Simulation summary

ZrPtSSe₃, Y(Zr) center in a sheet, site fraction 1/6 | PBEsol (remark: doubtful) | workfunction: 5.40 eV
Y₃Ag₂Si₄ (#12), (010)-oriented surface, film 4.2 angstroms in thickness | PBEsol | workfunction: 3.98 eV